According to r²SCAN, Ra₂AcTaO₆ (C2/m, No. 12) has a net moment of 0.0 μB per atom. According to r²SCAN, Ti2Ni-type Hf₂Co has a net moment of 0.0 μB per atom. At the r²SCAN level, Ba₆N₃I₂Cl (P3̄m1, No. 164) shows a net moment of 0.0 μB per atom. At the r²SCAN level, BaTbAgS₃ (C2/m, No. 12) (remark: 4f moments left out) shows a net moment of 0.0 μB per atom. According to r²SCAN, Hf2Re3Rh (P63/mmc) has a net moment of 0.0 μB per atom. According to r²SCANh, TlAsO₄ (I4₁/a, No. 88) has a net moment of 0.0 μB per atom. According to vdW-DF-cx, ScRhO₃ (R3c, No. 161) has a net moment of 0.0 μB per atom. According to r²SCAN, CuCo₂O₄ (P2/m, No. 10) has a net moment of 0.1 μB per atom. At the r²SCAN+U level, SrMn(PO₄)₂ (C2/c, No. 15) shows a net moment of 0.0 μB per atom. At the r²SCAN level, KScHfO₄ (Pmma, No. 51) shows a net moment of 0.0 μB per atom. According to r²SCAN, LiIrCdH₆ (F4̄3m, No. 216) has a net moment of 0.0 μB per atom. At the r²SCAN+U level, CrMoO4 (P1) shows a net moment of 0.7 μB per atom. At the r²SCAN level, WCoSn (F4̄3m, No. 216) shows a net moment of 0.3 μB per atom. At the PBEsol level, Li3Sc3Nb2C4 (P-3m1) shows a net moment of 0.0 μB per atom. According to r²SCAN+U, AgMnF₃ (Imma, No. 74) has a net moment of 0.0 μB per atom. At the PBE level, Na₄EuSi₂S₆ (C2/m, No. 12) shows a net moment of 0.5 μB per atom. According to r²SCAN, Ta₂MnCo₃Ir₂ (Fmmm, No. 69) has a net moment of 0.7 μB per atom. According to PBEsol, OsO₂ (P3̄1m, No. 162) has a net moment of 0.0 μB per atom. According to r²SCAN, LiMn₆Ge₆ (P6/mmm, No. 191) (remark: the magnetic order is undecided) has a net moment of 1.1 μB per atom. At the r²SCAN level, V₅ReN₄ (P6̄m2, No. 187) shows a net moment of 0.0 μB per atom. According to r²SCAN, CsMoF4 (Immm) has a net moment of 0.0 μB per atom. At the PBE level, LiTi2Cl6 (Fdd2) shows a net moment of 0.3 μB per atom. At the r²SCAN level, Co6S7 (R3m) shows a net moment of 0.2 μB per atom. According to PBE, Li₁₃Sn₅ (P3̄m1, No. 164) has a net moment of 0.0 μB per atom. At the PBE level, CsTl₂Bi (Fm3̄m, No. 225) shows a net moment of 0.0 μB per atom. According to r²SCAN, LiIO4 (Cmmm) has a net moment of 0.0 μB per atom. According to PBE, Ca₂TaVO₆ (P2₁/c, No. 14) has a net moment of 0.0 μB per atom. At the r²SCAN+rVV10 level, Ba3MnSe5 (P63/m) shows a net moment of 0.0 μB per atom. At the PBEsol level, CuV2S4 (F-43m) shows a net moment of 0.0 μB per atom. According to r²SCAN, Ti4FeCd (P4/mmm) has a net moment of 0.0 μB per atom. According to PBE, WSi (I4₁/amd, No. 141) has a net moment of 0.0 μB per atom. At the r²SCAN level, α-SrCN2 (Pnma) shows a net moment of 0.0 μB per atom.